Calculated properties

* FeTeSe (P2/m, no. 10), bromine substituting for selenium, on 1 of 8 sublattice sites: HSEsol net magnetic moment of the simulation cell (spin only) 1 Bohr magnetons, maximum local spin moment 0.484 Bohr magnetons
* Ba$_{4}$Sr$_{4}$Ca$_{5}$ (I4/m, no. 87), (101) face, film 16.5 angstroms in thickness: SOGGA vacuum work function 2.54 eV
* BaSr2ZnF8 (P2/m), neutral F vacancy (4-fold site), 36-atom cell: DFT (PBEsol) net magnetic moment of the simulation cell (spin only) 1 Bohr magnetons, maximum local spin moment 0.279 Bohr magnetons
* PdIn, (001) film, around 10 angstroms thick, outermost indium swapped out for aluminum: DFT (PBEsol) vacuum work function 4.52 eV
* MgTl2SnTe4 (I-42m), neutral Sn interstitial, 32-atom cell, from the pure elements: LAK (remark: doubtful: it includes the strain energy of another functional's geometry) defect formation energy 3.10 eV
* ZrNb2CN2 (P-3m1): TM (remark: doubtful: it includes the strain energy of another functional's geometry) ΔH$_{f}$ -1.24 eV per atom
* Rh$_{3}$Co$_{5}$ (P2/m, no. 10): DFT (r2SCAN) unit-cell parameter a 4.433 Å, unit cell dimension b 2.630 Å, lattice parameter c 8.590 Å, mass density 10.16 g cm⁻³, nearest-neighbor distance averaged over all atoms 2.553 Å, angle between the a and c axes of the conventional cell 99.89 degrees
* TaSi (P2$_{1}$3, no. 198), (001) face, film 5.0 angstroms in thickness: DFT (PBEsol) vacuum work function 4.05 eV
* RbCrSe2 (R3m), (11-20) surface, 7.6 Å film: DFT (PBEsol) total magnetic moment per atom 0.75 μB per atom
* Cu$_{4}$GaGe (Imma, no. 74), platinum substituting for copper (next to 7 Cu, 4 Ga and 1 Ge), doped with 12.5% platinum: hybrid DFT (HSE06) near-Fermi-level density of states (DOS, window half-width ≈ 0.4 eV) 0.199 states/eV per atom
* Cs4Na2Li2TeSe3 (Fmm2): hybrid DFT (HSE06) calculated E$_{gap}$ 3.22 eV
* NbMn8Ru3 (P3m1), neutral Ru-on-Mn antisite (site 2 of 4), 36-atom cell, from the pure elements: SCAN+rVV10 (remark: doubtful: it includes the strain energy of another functional's geometry) defect formation energy 0.16 eV
* Sc$_{3}$Ru$_{3}$BP$_{2}$ (P-62m, no. 189): DFT (r2SCAN) average volume per atom 14.1 Å3/atom
* Cu$_{2}$ZnGeTe$_{4}$ (I-42m, no. 121), rhodium substituting for germanium, on 1 of 5 sublattice sites: DFT-LDA (remark: doubtful: it includes the strain energy of another functional's geometry) substitution energy E$_{sub}$ 0.83 eV
* KNaMg2Bi2 (P4mm), neutral Mg vacancy, 24-atom cell: DFT (r2SCAN) mean radial shift ⟨Δr⟩ of the defect's first neighbours (negative if inward) 0.000 Å, maximum host-atom displacement Δr$_{max}$ 0.139 Å
* Ca$_{4}$PdAg (P4/mmm, no. 123), neutral palladium vacancy, cell size N$_{atoms}$ = 24: MVS near-Fermi-level density of states (DOS, window half-width ≈ 0.4 eV) 0.603 states/eV per atom